First-principles data

Crystal  Space group  System  Theory  Remark  Result
one H$_2$ molecule on free-standing pristine monolayer 1H-MoS$_2$  -  -  RPBE-D3(0) on r²SCAN+rVV10 geometries  r2SCAN+rVV10 missed its lab check on the few such cases measured; the gas bonds to the opening on its way, and may stay there; the molecule splits and forms again on the way; partly strain, at r2SCAN+rVV10's lattice constant  energy at the top of the permeation barrier, measured from the gas-phase level 4.34 eV
vapor-phase ligand metathesis of IrHF$_5$ with BH$_3$ giving IrH$_2$F$_4$ and BH$_2$F  -  -  ωB97X-D3(BJ)  a species has a lower, rearranged form  new Ir–H bond length in the first product 1.54 angstrom; MBO of the newly formed Ir–H bond in product 1 0.81; Hirshfeld charge q(Ir) in the first product 0.66 e
aqueous conversion of [Sn(SO4)(OH)(H2O)2]⁻ (distorted seesaw, singlet, ligand bound by 1 sulfuryl O) to [Sn(SO4)(OH)]⁻ (trigonal pyramidal, singlet, ligand bound by 2 sulfuryl O)  -  balanced by liquid water; ligand, in any protonation state: sulfate  PBE0-D3(BJ)/SMD//B3LYP-D4 with no outer waters  not checked against measurements  ΔG° at 25 °C -10.9 kJ/mol
Al$_3$Sc  Pm$\bar{3}$m, cubic  Be dopant on a Sc site (Be$_{Sc}$)  r2SCAN  not checked against measurements  defect formation energy of dissolved Be, chemical potentials fixed by bulk Be and bulk Sc 3.62 eV
SiO2 on GaN(1-100)  -  Ga atom (bonded to 1 H at 1.54 Å and 3 N at 1.97 to 2.01 Å; bonded to the added H; 0.7 Å into the GaN from the interface) at an N vacancy with added 2 H (charge 0; spin moment 1 μB; 0.3 Å into the amorphous SiO2 from the interface) in a stack  r²SCAN ΔSCF on HSE06 geometries  atoms' shifts narrowly missed their lab check; one small model of the interface; the mean of any spin-split line; atoms move off their sites; a lower structure may be missing  Ga 2p core-level shift relative to the mean binding energy inside defect-free GaN -0.16 eV
gaseous WSCl  -  name: chlorosulfidotungsten  binary-encounter-Bethe (BEB) theory on G0W0 levels//ωB97X-D3(BJ)  not checked against measurements  total electron-impact ionization cross section Q$_{ion}$(10 eV) 0.162 Å²; total electron-impact ionization cross section Q$_{ion}$(12 eV) 1.07 Å²; total electron-impact ionization cross section Q$_{ion}$(15 eV) 3.31 Å²; total electron-impact ionization cross section Q$_{ion}$(20 eV) 6.57 Å²; total electron-impact ionization cross section Q$_{ion}$(30 eV) 10.4 Å²; total electron-impact ionization cross section Q$_{ion}$(50 eV) 12.9 Å²
monoclinic Ga$_2$O$_3$  -  Li–Li defect pair (Li$_{Ga}$–Li$_{i}$), charge 0, spin 1/2, on the Ga site with 4 O at a mean 1.84 Å, about C1 symmetry, nucleus: Ga with 6 O at 1.93 to 2.06 Å, 2.0 Å from the atom with the most spin  PBEsol on HSE06 geometries  a lower, rearranged state exists; the isotropic part lacks core polarization  isotropic hyperfine parameter a(⁶⁹Ga) -56.2 MHz; ⁶⁹Ga anisotropic hyperfine parameter b (A∥ = a + 2b) 0.28 MHz
Si  -  Sn–Te defect pair (Sn$_{Si}$–Te$_{Si}$), charge +1, spin 1/2, about C3v symmetry, nucleus: Si with 3 Si at 2.33 to 2.34 Å and 1 Te at 2.63 Å, with the most spin, mean of 3 alike  r²SCAN on HSE06 geometries  probably depends on the cell's size  spin density integrated over the atom's Voronoi cell 0.098 electrons
gaseous ethylene (C2H4)  -  C atom (bonded to 2 H and C; one of 2 alike), isolated molecule  CCSD(T) with a fixed core hole on r²SCAN+rVV10 geometries  -  C 1s binding energy shift relative to C bonded to 4 H in gas-phase CH$_4$ 0.00 eV
the reaction Mo((CH3)3CN)(N(CH3)2)2* → Mo((CH3)3CN)(N(CH3)2)* + N(CH3)2* on Si-terminated Mo5Si3(110)  -  -  rev-vdW-DF2  the barrier may be too low, as DFT didn't follow the whole path  breaking Mo-N bond distance at the TS 2.92 angstrom; magnitude of the imaginary frequency at the transition state in the rigid-slab approximation 40 1/cm; net charge on the adsorbate at the saddle point (Bader partitioning) -0.94 e; ZPE difference between transition state and initial state -0.02 eV
V_O–2F complex near the interface of m-HfO$_2$(001) on a-SiO$_2$  -  0.7 Å into the monoclinic HfO2 from interface 1  r2SCAN  one site in one model; includes a wider rearrangement of the stack; involves a charge at which the stack's own anions bond to each other; the same calculation in HSE06 missed its lab check  E(+2/0) − E$_v$, m-HfO$_2$ 0.44 eV
isolated Zn adatom at the A step of stepped Al(111) (square microfacet)  -  -  r²SCAN+rVV10  this method missed its lab check on barriers  terrace hopping barrier, upper terrace 0.042 eV; edge-diffusion activation barrier at the lower step edge (hop mechanism) 0.389 eV; step-edge crossing barrier for a downward hop, referenced to the adatom at the upper edge 0.154 eV; Ehrlich-Schwoebel (ES) barrier, hopping mechanism, as descent saddle minus terrace saddle 0.077 eV; E$_a$ for step descent by exchange (initial state at the upper step edge) 0.011 eV; Ehrlich–Schwoebel barrier for exchange (step-descent saddle energy minus terrace saddle energy) -0.066 eV
gaseous Ag3(C5HF6N2)3 in the saturated vapor over solid Ag3(C5HF6N2)3 (C5HF6N2 has SMILES FC(F)(F)c1cc(C(F)(F)F)[n-]n1)  -  molecular crystal, space group P-1, 2 formula units per primitive cell, an ordered model of a disordered crystal  PBE0-D4//rev-vdW-DF2  the same calculation in rev-vdW-DF2 missed its lab check on differences between like compounds; melting and decomposition are ignored; this method overstates metal-organics' vapor pressures, on average over tenfold; a very soft mode may overstate the entropy and pressure  mol. frac. at temp. where VP is 1 Torr 1
amorphous Ga-Zn oxide (Ga:Zn = 1:5)  -  Zn atom (bonded to 4 O at 1.92 to 2.08 Å) (the lower in coupling of 2 such), defect-free, quenched sample 4  LAK on r²SCAN geometries  such values missed their lab check; a learned potential made the glass  ⁶⁷Zn quadrupolar coupling constant C_Q -22.5 MHz
an intermediate of the gas-phase ligand exchange Pt(acac)2 + SiH(CH3)3 → PtH(acac) + Si(CH3)3(OC(CH3)(CHC(CH3)(O)))  -  singlet, whose only reacting bonds are the old Pt-O and the new Pt-H; acac: acetylacetonate  PW6B95-D3(BJ)//ωB97X-D3(BJ)  not checked against measurements  relative enthalpy ΔH at 298 K (isolated reactants taken as zero) -37.1 kJ/mol
cubic Y2O3  Ia-3  Ca on Y's site next to Ca on Y's site, charge -1, spin 1/2, on the Y site with 6 O at a mean 2.28 Å and the Y site with 6 O at a mean 2.28 Å, about C1 symmetry, nucleus: Y with 6 O at 2.25 to 2.29 Å, 2.29 Å from the atom with the most spin  DD-PBE0 on HSE06 geometries  this charge is never the stable one  spin density integrated over the atom's Voronoi cell -0.011 electrons